DFT results

formula & case & functional & remark & log10 of the forward rate constant in s⁻¹ (200 °C) & log10 of the forward rate constant in s⁻¹ (300 °C) & log10 of the forward rate constant in s⁻¹ (400 °C) \\
\hline
reaction Ru(EtCp)(dmpd)* → Ru(dmpd)* + (EtCp)* on Ru(0001) precovered with 7.5 O per nm² & 1.59 nm² cell, dmpd: 2,4-dimethylpentadienyl & harmonic transition-state theory on r²SCAN+rVV10//rev-vdW-DF2 & the same calculation in rev-vdW-DF2 missed its lab check on clean surfaces' barriers; DFT didn't follow the whole path; may be too fast, as any rise to the separated fragments isn't counted & -3.1 & -0.2 & 1.8 \\